Calculations on orthorhombic PaAgSe3 (space group Cmcm) (temperature: 300, doping: 20) with DFT (r2SCAN) yield an electron m*_cond at n = 10²⁰ cm⁻³ and 300 K of 12.24 m_e, a Fermi surface complexity factor at 300 K for an electron concentration of 10²⁰ cm⁻³ of 0.9, a maximum n-type power factor along the best axis at 300 K (τ = 10 fs) of 18.7 μW/(cm K²), a transport effective mass of holes for p = 10²⁰ cm⁻³ at 300 K of 0.51 m_e, a complexity factor (p-type, 10²⁰ carriers/cm³, 300 K) of 1.6 and a (S²σ)_max for hole doping along the highest-PF axis (CRTA, τ = 10 fs, T = 300 K) of 8.8 μW/(cm K²).
With r2SCAN with spin-orbit coupling, we obtain for monoclinic BiInCsSb (space group C2/m) (temperature: 300, doping: 20) an electron m*_cond at n = 10²⁰ cm⁻³ and 300 K of 0.32 m_e, a (S²σ)_max for electron doping (CRTA, τ = 10 fs, T = 300 K) of 12.2 μW/(cm K²), a maximum n-type power factor along the best axis at 300 K (τ = 10 fs) of 34.3 μW/(cm K²), a transport effective mass of holes for p = 10²⁰ cm⁻³ at 300 K of 0.70 m_e, a p-type power factor maximised over carrier concentration at 300 K for a 10 fs scattering time of 4.8 μW/(cm K²) and a (S²σ)_max for hole doping along the highest-PF axis (CRTA, τ = 10 fs, T = 300 K) of 12.1 μW/(cm K²).
With DFT (r2SCAN), we obtain for K2CuP (space group Cmcm) (temperature: 300, doping: 20) an electron m*_cond at n = 10²⁰ cm⁻³ and 300 K of 0.48 m_e, a Fermi surface complexity factor at 300 K for an electron concentration of 10²⁰ cm⁻³ of 1.2, a (S²σ)_max for electron doping (CRTA, τ = 10 fs, T = 300 K) of 3.5 μW/(cm K²), a maximum n-type power factor along the best axis at 300 K (τ = 10 fs) of 7.0 μW/(cm K²), a best-to-worst-axis S²σ ratio at 300 K, at the electron concentration that maximises the best-axis S²σ of 4.1 and a transport effective mass of holes for p = 10²⁰ cm⁻³ at 300 K of 3.02 m_e.
With DFT (r2SCAN), we obtain for Cs2MgGe4 (space group F-43m) (temperature: 300, doping: 20) an electron m*_cond at n = 10²⁰ cm⁻³ and 300 K of 0.32 m_e, a Fermi surface complexity factor at 300 K for an electron concentration of 10²⁰ cm⁻³ of 3.3, a maximum n-type power factor along the best axis at 300 K (τ = 10 fs) of 7.6 μW/(cm K²), a transport effective mass of holes for p = 10²⁰ cm⁻³ at 300 K of 2.62 m_e, a complexity factor (p-type, 10²⁰ carriers/cm³, 300 K) of 5.9 and a (S²σ)_max for hole doping along the highest-PF axis (CRTA, τ = 10 fs, T = 300 K) of 32.2 μW/(cm K²).
Calculations on cubic SnCaSr (space group F-43m) (temperature: 300, doping: 20) with r2SCAN with spin-orbit coupling yield an electron m*_cond at n = 10²⁰ cm⁻³ and 300 K of 0.58 m_e, a (S²σ)_max for electron doping (CRTA, τ = 10 fs, T = 300 K) of 8.4 μW/(cm K²), a maximum n-type power factor along the best axis at 300 K (τ = 10 fs) of 8.4 μW/(cm K²), a transport effective mass of holes for p = 10²⁰ cm⁻³ at 300 K of 1.89 m_e, a p-type power factor maximised over carrier concentration at 300 K for a 10 fs scattering time of 31.1 μW/(cm K²) and a (S²σ)_max for hole doping along the highest-PF axis (CRTA, τ = 10 fs, T = 300 K) of 31.1 μW/(cm K²).
With r2SCAN with spin-orbit coupling, we obtain for rhombohedral Bi2AgCs4Fr (space group R-3m) (temperature: 300, doping: 20) an electron m*_cond at n = 10²⁰ cm⁻³ and 300 K of 0.24 m_e, a (S²σ)_max for electron doping (CRTA, τ = 10 fs, T = 300 K) of 1.6 μW/(cm K²), a maximum n-type power factor along the best axis at 300 K (τ = 10 fs) of 1.6 μW/(cm K²), a transport effective mass of holes for p = 10²⁰ cm⁻³ at 300 K of 1.40 m_e, a p-type power factor maximised over carrier concentration at 300 K for a 10 fs scattering time of 13.1 μW/(cm K²) and a (S²σ)_max for hole doping along the highest-PF axis (CRTA, τ = 10 fs, T = 300 K) of 23.1 μW/(cm K²).